Computed values

The neutral point defect V_Hf in HfSr₆O₈ in #225 (Hf-rich limit) was studied in r²SCAN, where its defect formation energy equals 16.37 eV.
The point defect Ir_Ti in rutile titanium dioxide was studied in DD-RSH-CAM (remark: further charges may be stable), where its zero phonon line (hole capture at charge -1) equals 2.08 eV, its relaxation energy (hole capture at charge -1) equals 0.69 eV, its mean phonon energy (hole capture at charge -1) equals 88 meV, its lower bound on the Huang Rhys factor (hole capture at charge -1) equals 7.8, its classical barrier to nonradiative capture (hole capture at charge -1) equals 0.69 eV and its emission peak if radiative (hole capture at charge -1) equals 1.38 eV.
The (001) face of Ga₆AgSr in #123 (terminated by a half layer of Sr, with Ga beneath) was studied in r²SCAN, where its outer atoms move out from slab middle (Sr) equals -0.17 Å.
The (110) face of C₈H₈DyNO₉ in #2 (O-terminated, with 3 H beneath, from the bulk band edges) was studied in HSE06 (remark: 4f levels left out), where its electron affinity equals 2.94 eV.
The (112) surface of HfZr3O8 in I-42m (ending in 2 O over 2 O and HfZr3) was studied in r²SCAN, where its mean surface energy equals 1.29 J/m², its filled surface states above valence top equals 0.50 eV and its mean tensile surface stress averaged over directions equals 4.9 N/m.
Within HSE06, the (001) face of Al₄Y₂Sr₆O₁₅ in #5 (terminated by a half layer of Sr, with O beneath, from the bulk band edges) is found to have an ionization potential of 4.63 eV.
Within r²SCAN, the Ge_Zr-Sr_Zr complex in monoclinic zirconia is found to have a metastable transition level above valence band (-1/-2) of 0.83 eV, a metastable transition level above valence band (-2/-3) of 3.87 eV and a metastable transition level above valence band (-3/-4) of 3.25 eV.
Within r²SCAN, the (101) face of Sn₂Ni₂La in #139 (terminated by a half layer of La, with Ni beneath) is found to have an outer atoms move out from slab middle (La) of -0.37 Å.
The (112̄0) face of VAlLa₃S₇ in #173 (La-terminated, with LaS₂ beneath) was studied in r²SCAN, where its outer atoms move out from slab middle (La) equals -0.36 Å.
Within r²SCAN, the (0001) face of ZrCaTeO₆ in #163 (terminated by a half layer of Ca, with 3 O beneath, from the bulk band edges) is found to have an ionization potential of 6.28 eV.
Within HSE06, Sbᵢ migration in zinc blende ZnTe (singly positive) (remark: this method missed its lab check) is found to have a migration barrier (in all three dimensions) of 0.67 eV.
Within r²SCAN+U+rVV10, the (100) face of CrRbI₃ in #15 (I-terminated, with Rb beneath, from the bulk band edges) is found to have an ionization potential of 4.69 eV.